Simulation summary

At the r²SCAN level, rhombohedral Cd$_3$Mg$_2$S$_5$ (R-3m, no. 166) shows a unit cell dimension a of 3.789 angstrom and a unit cell dimension c of 46.48 angstrom. According to GGA-PBEsol, the (10-10) surface of Nb2CoAl3 (P63/mmc) (13.3 Å film) has a surface formation energy of 2.18 J/m². At the HSE06 level, an ultrathin sheet of orthorhombic MgO$_2$Sn (Pmm2, no. 25) (1 layer) shows a calculated VBM–CBM gap of 3.21 eV. According to HSE06, monoclinic Cd$_5$MgTe$_6$ (Cm, no. 8) has a cell volume per atom of 35.1 Å³ per atom. According to HSE06, the cubic CoMoTiV(110) surface (F-43m, no. 216) (8.4 Å film) (remark: doubtful: it includes the strain energy of another functional's geometry) has a surface formation energy of 2.91 J/m². At the r²SCAN+D4 level, a neutral N vacancy (next to 1 Ga, 1 Si and 2 Zn) in Zn3Ga2Si3N8 (Cmm2) (32-atom cell, from the pure elements) shows a defect formation enthalpy ΔH$_f$ of 3.48 eV. At the PET-OMat-S (machine-learned potential) level, rhombohedral AlCCr$_2$ (R3m, no. 160) shows a formation energy of -0.21 eV/atom. At the GGA-PBEsol level, monoclinic AgFe$_2$Pd$_8$ (C2/m, no. 12) shows a unit cell dimension a of 13.79 angstrom, a b-axis length of 3.875 angstrom, a unit cell dimension c of 6.162 angstrom, a density of 11.27 g cm⁻³, an average nearest-neighbor distance ⟨d$_{NN}$⟩ of 2.632 angstrom and a β angle of the conventional unit cell of 106.5 degrees. According to vdW-DF2, a neutral Cu vacancy in TiRhCuSn (F-43m) (32-atom cell, from the pure elements) has a defect formation enthalpy ΔH$_f$ of -0.54 eV. At the r²SCAN level, triclinic Ba$_3$O$_8$PTi$_3$ (P1, no. 1) (far pair) shows a calculated largest energy gap near the Fermi level of 1.176 eV and a calculated electronic gap between occupied and empty levels of 1.176 eV. According to GGA-PBEsol, the tetragonal Ni$_3$Pt(100) surface (I4/mmm, no. 139) (9.0 Å film) has a surface formation energy of 2.54 J/m². According to SevenNet-0+D3(BJ) (machine-learned potential), monoclinic Hf$_2$S$_4$Se$_2$Ti (C2/m, no. 12) has a formation energy of -1.50 eV/atom. At the HSE12s+SOC level, the tetragonal PdSb$_2$Zr(100) surface (P4/nmm, no. 129) (8.5 Å film) shows a DOS near E$_F$ (about ±0.2 eV) of 0.517 states/eV per atom. According to PET-OMat-S (machine-learned potential), rhombohedral Cu$_2$GaNiSc$_4$ (R-3m, no. 166) has a lowest zone-center optical phonon frequency (negative if imaginary) of 60.34 cm^-1. At the r²SCAN level, tetragonal Se$_4$V$_5$ (I4/m, no. 87) shows a DOS near E$_F$ (about ±0.2 eV) of 0.701 states/eV per atom. According to HSEsol, trigonal AuCoIn (P3m1, no. 156) has a calculated VBM–CBM gap of 0.00 eV. According to GGA-PBEsol, Sc substituting for Ta (site 1 of 3) in Ta6MoC7 (C2/m) (1 in 18) has a DOS near E$_F$ (about ±0.4 eV) of 0.331 states/eV per atom. According to optPBE-vdW, the tetragonal AlMnSi(110) surface (I4mm, no. 107) (6.4 Å film) has a vacuum work function of 4.53 eV. According to GGA-PBEsol, cubic AlCo$_2$Mo (Fm-3m, no. 225) has a DOS near E$_F$ (about ±0.4 eV) of 1.091 states/eV per atom, a spin polarization near the Fermi level of -6.77 % and a largest atomic spin magnetic moment of 1.116 Bohr magnetons. According to GGA-PBEsol, Cs2CuMnI6 (I4/mmm) (remark: doubtful: the gap is so narrow that the bands may be inverted) has a harmonic average of the effective mass of holes over crystal directions of 0.275 m0. According to PET-OMat-S (machine-learned potential), half-Heusler TaCoSn (F-43m) has a formation energy of -0.27 eV/atom. According to r²SCAN+rVV10, a neutral Ni vacancy (V$_\text{Ni}$) (site 2 of 3) in tetragonal La$_4$Ni$_3$Sb$_8$ (P-4m2, no. 115) (30-atom cell) (remark: doubtful) has a DOS near E$_F$ (about ±0.4 eV) of 0.562 states/eV per atom. At the r²SCAN level, a neutral Ca-on-Al antisite in CaCu2Al (P63/mmc) (32-atom cell) shows a DOS near E$_F$ (about ±0.4 eV) of 0.444 states/eV per atom. According to r²SCAN+SOC, the orthorhombic Ge$_4$HfSc(010) surface (Amm2, no. 38) (3.8 Å film) (remark: doubtful) has a vacuum work function of 4.58 eV. According to HSE06, the rhombohedral CuInO$_3$(11-20) surface (R3m, no. 160) (6.8 Å film) has an ionization potential of 6.64 eV. According to HSE06, N-site O (O$_\text{N}$) (site 2 of 4) in monoclinic Al$_6$HfMgN$_8$ (C2/m, no. 12) (1 in 16) has a calculated largest energy gap near the Fermi level of 1.992 eV and a calculated electronic gap between occupied and empty levels of 0.000 eV. At the r²SCAN level, O-site P (P$_\text{O}$) in normal spinel Al$_2$MgO$_4$ (1 in 32) shows a unit cell dimension a of 8.156 angstrom, an average nearest-neighbor distance at the 4-coordinate dopant site of 2.328 angstrom and a per-atom volume change ΔV/V$_0$ of 2.669 %. According to GGA-PBEsol, rhombohedral AsBa$_2$Pt$_6$Si (R-3m, no. 166) has a DOS near E$_F$ (about ±0.2 eV) of 0.409 states/eV per atom, a polycrystalline shear modulus in the Voigt-Reuss-Hill approximation of 34.13 GPa, a Hill-averaged Young's modulus of 93.96 GPa, a C$_{11}$ of 194.2 GPa, a C$_{12}$ of 101.3 GPa and a C$_{13}$ of 94.97 GPa. According to GGA-PBEsol, the cubic In$_2$OTi$_6$(111) surface (Fm-3m, no. 225) (19.1 Å film) has a vacuum work function of 4.45 eV. According to GGA-PBEsol, monoclinic Al$_2$GaMg$_2$ (P2/m, no. 10) has a DOS near E$_F$ (about ±0.2 eV) of 0.392 states/eV per atom. At the r²SCAN level, the monoclinic GaGe$_2$Na$_5$(100) surface (P2$_1$/m, no. 11) (11.1 Å film) shows an EA of 2.39 eV. At the OFR2 level, a neutral Rb vacancy (V$_\text{Rb}$) in monoclinic NaRbS$_2$Zn (C2/c, no. 15) (30-atom cell, from the pure elements) (remark: doubtful: it includes the strain energy of another functional's geometry) shows a defect formation enthalpy ΔH$_f$ of 3.08 eV.